| Compound | Space group | Theory | Result |
|---|---|---|---|
| AgMnPtO6 | C2/c | r2SCAN | oxygen 2p occupation number per atom 4.8; occupied O 2p band centre relative to EF -3.57 eV |
| tetragonal Pd5Sc4La | P4/mmm | r2SCAN | lanthanum electric field gradient (Vzz) -20.9 ×10²¹ V/m²; EFG asymmetry (La) 0.00; La NQCC (absolute value) 104 MHz; highest La NQR frequency 22.3 MHz |
| C4H4O4N2 | P21/c | r²SCAN+rVV10 | nitrogen electric field gradient (Vzz) -2.50 ×10²¹ V/m²; EFG asymmetry (N) 0.10; N NQCC (absolute value) 1.24 MHz; highest N NQR frequency 0.959 MHz |
| La8P3OTe4 | R-3m | r²SCAN+rVV10 | lanthanum 5d density of states at the Fermi energy per eV per lanthanum atom 0.66; lanthanum 4f density of states at the Fermi energy per eV per lanthanum atom 0.098; phosphorus 3p density of states at the Fermi energy per eV per phosphorus atom 0.058; oxygen 2p density of states at the Fermi energy per eV per oxygen atom 0.033; tellurium 5s density of states at the Fermi energy per eV per tellurium atom 0.002; tellurium 5p density of states at the Fermi energy per eV per tellurium atom 0.072 |